Computed values

InGaZnO<sub>4</sub> (amorphous), reaction Ga-O + HF → Ga-F + H-O of one molecule with one Ga-O bond, at a single typical bond 1.84 Å long, where the attacked gallium has 4 Ga–O bonds and the leaving oxygen has 2 O–Ga and 2 O–In bonds, the reacting one at 104°, 121° and 135° to the others by PBE0-D3(BJ) on r²SCAN+rVV10 geometries (remark: a learned potential made the glass; the molecule falls apart with no barrier; the attacked bond doesn't fully break) → calculated supercell band gap at Γ in the product state 3.44 eV
rutile TiO2 with 1 Y for Ti and 1 F for O in 16 formula units, lowest arrangement found, stress-free, space group Cm, the ideal rutile cell's axes a ≤ b by PBEsol on r²SCAN+rVV10 geometries (remark: this method missed its lab check; the rutile cell can't hold a distortion that may lower it) → high-frequency dielectric constant along a 6.85, optical dielectric constant along the b axis 6.85, ε<sub>∞</sub> along c 8.14